DFT results

CuO [P42/mmc], (101) surface, 5.0 Å film
functional: BLYP+U
E_vac − E_F: 5.76 eV
lab value: CuO (C2/c): work function 5.34 eV (photoelectric threshold of semiconductor, surface possibly not fully clean)